{"formula": "Cl₃CsTa", "sg": "P6₃/mmc", "xc": "PBEsol+SOC", "remark": "doubtful: a missing or small moment may come from starting with too little spin, or none", "calculated electronic band gap [eV]": 0.00}
{"formula": "AgCo₉Cu₂", "sg": "P-1", "xc": "r²SCAN", "magnetic moment [μ_B/atom]": 1.40}
{"formula": "Pd6TlSb", "sg": "P4/mmm", "xc": "r²SCAN", "volume per atom [Å3/atom]": 16.4}
{"formula": "O₂P₂Se", "sg": "I4/mmm", "xc": "WC", "DOS near E_F (about ±0.2 eV) [states/eV per atom]": 0.131}